Within DFT (r2SCAN), Hg4CdMg2Te7 in R3m is found to have a calculated widest gap near the Fermi level of 0.207 eV and a calculated gap between filled and empty levels of 0.207 eV. ordered Rb0.5Na0.5CdBi in P4mm was studied in DFT-PBEsol, where its shear modulus (Hill average) equals 7.18 GPa, its Young's modulus (Hill average) equals 18.89 GPa, its elastic constant C11 equals 42.62 GPa, its elastic constant C12 equals 13.92 GPa, its elastic constant C13 equals 10.75 GPa and its elastic constant C33 equals 16.24 GPa. The Si_P defect in monoclinic lithium barium phosphate (site fraction 1/6) was studied in hybrid DFT (HSE06), where its substitution energy equals 2.32 eV. Al5Ti in Cmmm was studied in DFT (r2SCAN), where its volume equals 15.8 Å³ per atom. Within PET-OMat-S (machine-learned potential), AlCuLaSi2 in I-4m2 is found to have an elastic constant C44 of 32.92 GPa, a Poisson's ratio (Hill average) of 0.332, a longitudinal speed of sound in a polycrystal of 5.210 km/s, a transverse speed of sound in a polycrystal of 2.611 km/s and an elastic Debye temperature of 331.5 K. Within hybrid DFT (HSE06), the (010) surface of BeHgZnTe3 in Imm2 (8.5 Å film) is found to have an electron affinity of 3.41 eV. Within PET-OMat-S (machine-learned potential), the neutral Va_Mg defect in Rh2MgSi in P4/mmm (32-atom cell, chemical potentials of the pure elements) is found to have a defect formation energy of 1.92 eV. Within DFT (r2SCAN), the (110) NbTi surface in Pm-3m (9.1 Å thick film) is found to have a surface energy of 1.95 J/m². Within DFT (r2SCAN), the (110) Pd2Sc3Mg surface in P4/mmm (7.1 Å thick film) is found to have a calculated band gap of 0.00 eV. Within DFT (r2SCAN), the (010) surface of Pd4Au3Sn2 in C2/m (8.3 Å film) (remark: doubtful) is found to have a density of states within about 0.2 eV of the Fermi level of 0.361 states/eV per atom. The neutral Va_Sr defect in RhPdSrGe2 in I-4m2 (25-atom cell, chemical potentials of the pure elements) was studied in DFT (r2SCAN), where its defect formation energy equals 3.35 eV. Within hybrid DFT (HSE06), Zr substituting for Hf in Hf2V3Rh in R-3m (1 in 8) (remark: doubtful: the average over energy may be far from the value at the Fermi level itself, and can even change the other way) is found to have a density of states within about 0.4 eV of the Fermi level of 0.485 states/eV per atom. As substituting for P in AlPO4 in Cmcm (1 in 8) was studied in hybrid DFT (HSE06), where its calculated widest gap near the Fermi level equals 6.792 eV and its calculated gap between filled and empty levels equals 6.792 eV. In experiments on undoped AlPO4 (phase not stated), the optical gap is 8.1 eV. The Ga_W defect (next to 6 Se) in W3NbS2Se6 in Imm2 (site fraction 1/6) was studied in r2SCAN+D3(BJ), where its substitution energy equals 3.66 eV. SnGa2ZnN4 in Pmm2 was studied in hybrid DFT (HSE06), where its calculated band gap equals 1.09 eV. The (110) surface of MgRuNiAl in F-43m (4.2 Å film) was studied in hybrid DFT (HSE06), where its work function equals 3.93 eV.